First-principles data

Crystal & Symmetry & System & Functional & Result & experimental value \\
\hline
YbLuMgSi$_{2}$ & Cmmm, No. 65 & - & DFT (r2SCAN) & density 6.82 g/cc; cohesive energy (E$_{coh}$) 4.14 eV atom⁻¹; electronic density of states at the Fermi level N(E$_{F}$) 1.018 per eV per atom & - \\
Sr3V2O8 & R-3m & - & DFT (r2SCAN) & density 4.48 g/cc; E$_{compound}$ − E$_{competing}$ phases -101 meV/atom; cohesive energy (E$_{coh}$) 6.01 eV atom⁻¹ & - \\
Hf$_{2}$Ir$_{6}$B$_{7}$ & P$\bar{3}$, No. 147 & - & DFT-PBE & density 15.21 g/cc; E$_{compound}$ − E$_{competing}$ phases 12 meV/atom; cohesive energy (E$_{coh}$) 7.25 eV atom⁻¹; electronic density of states at the Fermi level N(E$_{F}$) 0.16 per eV per atom & - \\
GeVO$_{4}$ & Cc, No. 9 & - & r2SCAN+U & density 5.49 g/cc; E$_{compound}$ − E$_{competing}$ phases 41 meV/atom & - \\
CsTlBa$_{2}$I$_{6}$ & Pmn2$_{1}$, No. 31 & - & DFT-PBE & density 4.24 g/cc; E$_{compound}$ − E$_{competing}$ phases 18 meV/atom; cohesive energy (E$_{coh}$) 2.97 eV atom⁻¹ & - \\
Na$_{6}$Si$_{2}$O$_{7}$ & P$\bar{1}$, No. 2 & - & DFT (r2SCAN) & density 2.75 g/cc; E$_{compound}$ − E$_{competing}$ phases 8 meV/atom; cohesive energy (E$_{coh}$) 4.76 eV atom⁻¹ & - \\
La2TiN3H & Immm & - & DFT (r2SCAN) & density 6.37 g/cc; E$_{compound}$ − E$_{competing}$ phases -14 meV/atom; cohesive energy (E$_{coh}$) 5.65 eV atom⁻¹ & - \\
Mn$_{3}$Cr$_{2}$O$_{6}$ & C2/m, No. 12 & - & r2SCAN+U & density 5.07 g/cc; E$_{compound}$ − E$_{competing}$ phases 85 meV/atom & - \\
PbCoIO$_{6}$ & P312, No. 149 & - & r2SCAN+rVV10 & density 6.83 g/cc; E$_{compound}$ − E$_{competing}$ phases -35 meV/atom; cohesive energy (E$_{coh}$) 3.89 eV atom⁻¹ & - \\
ScVRe & Imma, No. 74 & ISPIN = 1 & DFT (r2SCAN) & density 9.34 g/cc; cohesive energy (E$_{coh}$) 5.63 eV atom⁻¹; electronic density of states at the Fermi level N(E$_{F}$) 1.37 per eV per atom & - \\
CdV$_{2}$O$_{4}$ & Fddd, No. 70 & - & DFT (r2SCAN) & density 5.63 g/cc; cohesive energy (E$_{coh}$) 5.36 eV atom⁻¹ & CdV2O4 (Fd-3m): density 5500 kg/m³ \\
Cu$_{2}$Zn$_{3}$F$_{12}$ & R$\bar{3}$, No. 148 & - & DFT (r2SCAN) & density 4.75 g/cc; E$_{compound}$ − E$_{competing}$ phases 59 meV/atom; cohesive energy (E$_{coh}$) 3.43 eV atom⁻¹ & - \\
OsTa$_{4}$VO$_{3}$ & Amm2, No. 38 & - & DFT-PBE & density 13.78 g/cc; E$_{compound}$ − E$_{competing}$ phases 123 meV/atom; cohesive energy (E$_{coh}$) 7.55 eV atom⁻¹; electronic density of states at the Fermi level N(E$_{F}$) 0.52 per eV per atom & - \\
Tl2CrBr4 & P4/mmm & - & DFT (r2SCAN) & density 5.23 g/cc; E$_{compound}$ − E$_{competing}$ phases 21 meV/atom; cohesive energy (E$_{coh}$) 2.83 eV atom⁻¹ & - \\
LuTiF$_{6}$ & Fm$\bar{3}$m, No. 225 & - & DFT (r2SCAN) & density 4.05 g/cc; E$_{compound}$ − E$_{competing}$ phases 48 meV/atom; cohesive energy (E$_{coh}$) 5.76 eV atom⁻¹ & - \\
SrZn2 & P42/mmc & no spin & DFT (r2SCAN) & density 4.80 g/cc; cohesive energy (E$_{coh}$) 1.83 eV atom⁻¹; electronic density of states at the Fermi level N(E$_{F}$) 0.64 per eV per atom & - \\
Rb$_{2}$CuInI$_{6}$ & I4, No. 79 & - & r2SCAN+rVV10 & density 4.85 g/cc; E$_{compound}$ − E$_{competing}$ phases 50 meV/atom; cohesive energy (E$_{coh}$) 2.64 eV atom⁻¹ & - \\
FeCr4VS8 & P2/m & - & DFT (r2SCAN) & density 4.03 g/cc; E$_{compound}$ − E$_{competing}$ phases 20 meV/atom; cohesive energy (E$_{coh}$) 4.37 eV atom⁻¹ & - \\
Ta$_{2}$OsIr & I4/mmm, No. 139 & - & DFT-PBE & density 19.04 g/cc; E$_{compound}$ − E$_{competing}$ phases 61 meV/atom; cohesive energy (E$_{coh}$) 8.39 eV atom⁻¹; electronic density of states at the Fermi level N(E$_{F}$) 0.99 per eV per atom & - \\
Mn6Ni16Ge7 & Fm-3m & - & DFT (r2SCAN) & density 8.21 g/cc; E$_{compound}$ − E$_{competing}$ phases -22 meV/atom; cohesive energy (E$_{coh}$) 4.48 eV atom⁻¹; electronic density of states at the Fermi level N(E$_{F}$) 0.63 per eV per atom & - \\
La$_{2}$Fe$_{2}$Cl & P6$_{3}$/mmc, No. 194 & - & DFT (r2SCAN) & density 5.81 g/cc; E$_{compound}$ − E$_{competing}$ phases 79 meV/atom; cohesive energy (E$_{coh}$) 4.37 eV atom⁻¹; electronic density of states at the Fermi level N(E$_{F}$) 0.36 per eV per atom & - \\
TaVH$_{2}$Se$_{4}$ & Pm, No. 6 & - & r2SCAN+rVV10 & density 7.10 g/cc; E$_{compound}$ − E$_{competing}$ phases 30 meV/atom; cohesive energy (E$_{coh}$) 4.32 eV atom⁻¹ & - \\
RbCr3O8 & C2/m & - & DFT (r2SCAN) & density 3.28 g/cc; cohesive energy (E$_{coh}$) 4.89 eV atom⁻¹ & - \\
Rb$_{2}$LiAuI$_{6}$ & I4/mmm, No. 139 & - & r2SCAN+rVV10 & density 4.77 g/cc; E$_{compound}$ − E$_{competing}$ phases 77 meV/atom; cohesive energy (E$_{coh}$) 2.51 eV atom⁻¹ & - \\
Ca(ClO$_{4}$)$_{2}$ & Fddd, No. 70 & - & DFT (r2SCAN) & density 3.02 g/cc; E$_{compound}$ − E$_{competing}$ phases 140 meV/atom; cohesive energy (E$_{coh}$) 3.12 eV atom⁻¹ & Ca(ClO4)2 (Pbca): density 2.65 g/cm³ (298 K) \\
Lu2Fe3Co & R-3m & - & DFT (r2SCAN) & density 10.33 g/cc; E$_{compound}$ − E$_{competing}$ phases -32 meV/atom; cohesive energy (E$_{coh}$) 4.72 eV atom⁻¹; electronic density of states at the Fermi level N(E$_{F}$) 0.27 per eV per atom & - \\
SrNi3O6 & P-31m & - & r2SCAN+rVV10 & density 5.03 g/cc; E$_{compound}$ − E$_{competing}$ phases 37 meV/atom; cohesive energy (E$_{coh}$) 4.91 eV atom⁻¹ & - \\
LiYSiO$_{4}$ & P2$_{1}$/c, No. 14 & - & DFT (r2SCAN) & density 3.74 g/cc; E$_{compound}$ − E$_{competing}$ phases 133 meV/atom; cohesive energy (E$_{coh}$) 6.24 eV atom⁻¹ & - \\
Ba$_{3}$Ga$_{2}$Sn$_{2}$ & Immm, No. 71 & - & DFT (r2SCAN) & density 5.33 g/cc; E$_{compound}$ − E$_{competing}$ phases -9 meV/atom; cohesive energy (E$_{coh}$) 3.36 eV atom⁻¹; electronic density of states at the Fermi level N(E$_{F}$) 0.32 per eV per atom & - \\
K$_{2}$PtP$_{2}$ & Cmcm, No. 63 & - & DFT-PBE & density 4.08 g/cc; cohesive energy (E$_{coh}$) 3.40 eV atom⁻¹ & - \\
Pt3BrCl5 & P1 & - & r2SCAN+rVV10 & density 6.69 g/cc; cohesive energy (E$_{coh}$) 3.45 eV atom⁻¹ & - \\
thiospinel Ni$_{2}$CoS$_{4}$ & - & - & DFT (r2SCAN) & density 4.71 g/cc; E$_{compound}$ − E$_{competing}$ phases 38 meV/atom; cohesive energy (E$_{coh}$) 4.18 eV atom⁻¹; electronic density of states at the Fermi level N(E$_{F}$) 0.39 per eV per atom & - \\